Simulation summary

r2SCAN run on Ba3TaNb4O15 [P4/mbm] finished: barium 5p occupation number per atom = 5.9, barium 5p band centre (filled states only, Fermi level at zero) = -13.54 eV, tantalum 5d occupation number per atom = 2.3, tantalum 5d band centre (filled states only, Fermi level at zero) = -6.57 eV, niobium 4d occupation number per atom = 2.6, niobium 4d band centre (filled states only, Fermi level at zero) = -6.28 eV